At the r2SCAN+rVV10 level, the reaction Hf(OtBu)4 → Hf(OtBu)3* + OtBu* (Hf(OtBu)4 = tetrakis(tert-butoxo)hafnium) on bare noncrystalline HfO2 (in-plane cell area 1.19 nm²) (remark: crowded by its periodic images; one patch of a glass that a learned potential made) shows a Hf-O distance at the transition state (a bond that the reaction forms, shorter of two) of 1.96 Å, a Hf-O distance at the transition state (a bond that the reaction forms, longer of two) of 2.03 Å, a Hf-O distance at the transition state (a bond that the reaction breaks) of 2.87 Å and a lower bound on the transition state's imaginary frequency of 49 cm-1.